Calculated properties

Experiment gives Al0.2Ga0.8As (alloy, F-43m) a band gap of 1.76 eV (film, low temperature, -400 mV bias, photocurrent onset). Within GW (G₀W₀@PBE), Ga4AlAs5 in I-4 (+1.5% biaxial strain in the (001) plane) is found to have a calculated energy band gap of 1.30 eV. Within PBEsol, La4AuAg2Ga in R-3m is found to have an average volume per atom of 26.0 Å³ per atom. Within HSE06, B2Sb4N3P3 in P3m1 (remark: doubtful: it includes the strain energy of another functional's geometry) is found to have an E_form of 0.67 eV per atom. Hf2Ir2CoNiAl2 in P-4m2 was studied in SevenNet-l3i5 (machine-learned potential) (remark: doubtful: it relaxed to a cell whose proportions differ from the given one's by over 8%; without LO-TO splitting), where its highest-frequency Γ mode without LO–TO splitting equals 261 cm⁻¹. Within MACE-MPA-0 (machine-learned potential), KNaNb2S6 in Cm is found to have an E_form of -0.92 eV per atom. Within r²SCAN, Ir8Li3ZnGe4 in I4/mmm is found to have an a-axis length of 6.000 Å, a cell length c of 11.71 Å, a density of 15.08 g cm⁻³ and an average distance from each atom to its closest neighbor of 2.556 Å. KCu3S2 in R-3m was studied in optB88-vdW, where its E_form equals -0.46 eV per atom. Within rVV10, NdHI2 in R3m (remark: not the ground state) is found to have a maximum spin magnetic moment on a single atom of 2.896 μ_B. Within PET-OMat-S (machine-learned potential), Hf3Co3GeSi2 in P-6 (remark: without LO-TO splitting) is found to have a highest-frequency Γ mode without LO–TO splitting of 407 cm⁻¹. YHf2Al4 in I4/mmm was studied in r²SCAN, where its average volume per atom equals 20.1 Å³ per atom. Within MACE-MPA-0 (machine-learned potential), Ca3Sc3Si2TaO14 in P321 (remark: without LO-TO splitting) is found to have a highest-frequency Γ mode without LO–TO splitting of 913 cm⁻¹. HfZrSTeSe2 in Pm (-1.5% isotropic strain within the (100) plane) was studied in r2SCAN+D3(BJ), where its longest Te bond length in the first coordination shell equals 2.892 Å and its (100) out-of-plane strain equals 0.764 %. C5FeS5 in C2/c (at 2 GPa) was studied in LDA, where its directionally averaged hole effective mass (harmonic mean) equals 1.694 mₑ. Experiment gives unstrained ZnS (phase not stated) a hole mass of 0.58 m_e (300 K, zincblende and wurtzite not distinguished). Within r²SCAN, 15R-zinc sulfide (+1.5% isotropic strain within the (0001) plane) is found to have a directionally averaged hole effective mass (harmonic mean) of 0.446 mₑ, an energy difference ΔE with respect to the unstrained lattice of 4.261 meV per atom and a mean biaxial stress (tension positive) of 2.367 GPa. Ni3Si4 in C2/m was studied in vdW-DF2, where its DOS within ~0.2 eV of E_F equals 0.338 states/eV per atom. VNb2Pt2S10 in P-3m1 was studied in rev-vdW-DF2, where its E_form equals -0.84 eV per atom. Within PBEsol+DMFT, Ta3MoSi2 in Fmm2 is found to have a largest persistent d-electron local moment in the paramagnet of 0.160 μ_B, a largest instantaneous d-shell magnetic moment of 1.759 μ_B and a mass enhancement factor of 1.042. PdPt2AgO6 in Cmmm (+2.4% (001) biaxial strain, out-of-plane dimension fixed) was studied in PBEsol, where its calculated energy band gap equals 0.00 eV. Within HSE06, Ga3AlAsBi3 in Pmm2 is found to have an E_form of -0.12 eV per atom. dizirconium carbide in Pnma was studied in r²SCAN, where its DOS within ~0.4 eV of E_F equals 0.634 states/eV per atom. Within rMS-RPBEl, AlGa4NP4 in R3m (-4.5% (0001) biaxial strain, out-of-plane dimension fixed) is found to have a calculated direct band gap of 0.336 eV. rubidium hexafluorouranate(IV) in P-62m was studied in PBEsol (remark: without LO-TO splitting), where its highest-frequency Γ mode without LO–TO splitting equals 446 cm⁻¹. Within r²SCAN, Ag3AlGa2S6 in P31c is found to have a conduction-band effective mass of 0.38 mₑ. PtNi3Al4 in Im-3m was studied in PBEsol, where its DOS within ~0.2 eV of E_F equals 0.397 states/eV per atom, its arithmetic mean of the Voigt and Reuss shear moduli equals 63.74 GPa, its Hill-averaged Young's modulus equals 171.0 GPa, its c11 equals 212.7 GPa, its c12 equals 162.7 GPa and its c44 equals 116.9 GPa.